Computed values

compound	system	functional	remark	optical effective mass of the holes [m_e]	unscreened plasma energy [eV]
hexagonal 2H-MoS2 (P63/mmc) with S sites 1.56% occupied by As (5.8×10²⁰ dopants/cm³)	bulk layered compound, periodic impurities in the neutral charge state, lattice vectors from r2SCAN+rVV10 before doping, SOC off	LAK on r2SCAN+rVV10 geometries	the same calculation in HSE06 missed its lab check	0.874	0.954
CdTe:Sb (F-43m, N_Sb = 4.5×10²⁰ cm⁻³, 3.12% of Te sites)	periodic doping, neutral charge state, lattice vectors held at pristine r2SCAN+rVV10 values, SOC off	TASK on r2SCAN geometries	the same calculation in HSE06 missed its lab check; the mass is rough, as the band is strongly mixed	0.633	0.992